Computed values

Crystal	Space group	Case	Method	Remark	Result
HfZr2TiN4	Pmm2	+3% biaxial strain in the (001) plane, other dimensions held	r2SCAN	-	mean distance to the nearest neighbour 2.252 Å; shortest distance from Ti to its first shell of neighbours 2.219 Å; longest distance from Ti to its first shell of neighbours 2.320 Å
VInO<sub>3</sub> (vanadium indium oxide)	R3c	-	PBE	doubtful	largest spin moment on one atom 1.830 μB
Sc<sub>2</sub>RuBiO<sub>6</sub> (scandium ruthenium bismuth oxide)	R3	-0.75% biaxial strain in the (0001) plane	PBE	-	magnetic moment 0.10 μB per atom
Nb3Al5	Pmmm	-	PBEsol	-	bulk modulus 141 GPa
intermetallic Au<sub>2</sub>CuSn<sub>3</sub>	C2/m	-3.6% biaxial strain in the (100) plane	BLYP	-	density of states within about 0.4 eV of the Fermi level 0.408 states/eV per atom; energy relative to the unstrained cell 15.57 meV/atom; mean in-plane stress, positive in tension -3.130 GPa
GeSi3	R3m	-1.2% uniaxial strain along [0001]	Tersoff (force field)	-	energy relative to the unstrained cell 1.531 meV/atom; uniaxial stress, positive in tension -1.990 GPa
BiTe<sub>3</sub> (bismuth telluride)	R3m	-	PBE+D4	-	density of states within about 0.2 eV of the Fermi level 0.659 states/eV per atom; mean Fermi velocity 7.405 10⁵ m/s
SnSi<sub>3</sub> (tin silicide)	R-3m	-	GFN1-xTB (tight binding)	-	lowest optical phonon at the zone centre (negative if imaginary) 52.04 cm⁻¹
YInAl<sub>2</sub>O<sub>6</sub> (yttrium indium aluminum oxide)	Cm	-	PBE	-	hole mass (harmonic mean over directions) 4.027 m_e
Mn2PtPdNi4	Pmmm	-	MACE-MPA-0 (machine-learned potential)	-	volume 12.8 Å³ per atom
intermetallic TaWRu<sub>6</sub>	P4/mmm	-	PET-OMat-S (machine-learned potential)	-	formation energy -0.11 eV per atom
2H-YCuO2	P63/mmc	at 3 GPa	PET-OMAD-S (machine-learned potential)	-	volume 14.7 Å³ per atom
Mo2PtAg	Pmm2	-	PBEsol	-	density of states within about 0.2 eV of the Fermi level 0.573 states/eV per atom
GeSb<sub>2</sub>SeTe<sub>3</sub>	Imm2	-	PET-MAD-S 1.6 (machine-learned potential)	-	volume 31.5 Å³ per atom
SnSiO4	C2	-	LDA	-	formation energy -2.32 eV per atom
B12PbGe	P4/mmm	-	PBE	-	formation energy 0.22 eV per atom